cubic Pt (platinum) (Fm-3m, no. 225), open step along [11-2] on the (111) surface, vicinal (465), 13.8 Å terraces, step height 1 ML, no reconstruction, Pt site with CN = 6 for r_cut = 3.32 Å
functional: DFT-PBEsol
atomic shift from the bulk-truncated position perpendicular to the vicinal plane (positive toward the vacuum): -0.21 Å
mean signed deviation of bond lengths from their bulk values: -3.7 %
occupied d-band center relative to the Fermi level: -2.53 eV

hexagonal Re (rhenium) (P6₃/mmc, no. 194), (10-11) surface plane, Re atom 2.34 Å beneath the top atom of a relaxed 1×1 slab, 16.8 Å thick, cleaved across a 1.75 Å interlayer gap
functional: DFT-r2SCAN
remark: in r2SCAN the structure is unstable, or nearly so, even before it's strained
outward relaxation relative to the bulk-terminated position: 0.05 Å
in-plane displacement from the bulk position: 0.03 Å
q_Bader: 0.08 e
minimum Re-Re distance: 2.601 Å

rhombohedral Al₂O₃ (aluminium oxide) (R-3c, no. 167), (10-14) surface plane, corundum-type structure, 17.8 Å slab, relaxed in the 1×1 cell, a cut that shares one atomic plane's atoms between the two sides, with O outermost on both sides, for the Al atom 1.20 Å below the outermost atom
functional: DFT-r2SCAN
outward relaxation relative to the bulk-terminated position: -0.16 Å
in-plane displacement from the bulk position: 0.11 Å
q_Bader: 2.48 e
minimum Al-O distance: 1.752 Å

trigonal Pd₂Al₃ (P-3m1, no. 164), (11-20) surface plane, D5_13 structure, 16.9 Å slab, relaxed in the 1×1 cell, cleaved between planes 2.11 Å apart, mixed Pd/Al termination on both sides, Pd atom 0.08 Å below the topmost atom
functional: DFT-r2SCAN
outward relaxation relative to the bulk-terminated position: -0.07 Å
in-plane displacement from the bulk position: 0.03 Å
q_Bader: -2.28 e
minimum Pd-Al distance: 2.501 Å